First-principles data

- free-standing (010) slab of polar orthorhombic (Pca21) ZrO₂ with 6 cation layers, polar axis c, with 1 × (O added as a peroxide) on each face per 27 Å² cell: r²SCAN+rVV10 (remark: not checked against measurements) ECN of cation layer 1 from each surface, averaged over the two sides 6.0, ECN of cation layer 2 from each surface, averaged over the two sides 6.1, ECN of cation layer 3 from each surface, averaged over the two sides 6.7
- free-standing (001) slab of tetragonal (P42/nmc) HfO₂ with 4 cation layers, indexed on a 3.6 × 3.6 × 5.2 Å cell, with 2 H2O taken up on each face per 25 Å² cell: r²SCAN+rVV10 (remark: not checked against measurements; the film left that phase as it relaxed, and what it became depends on the search) ECN of cation layer 1 from each surface, averaged over the two sides 6.6, ECN of cation layer 2 from each surface, averaged over the two sides 6.7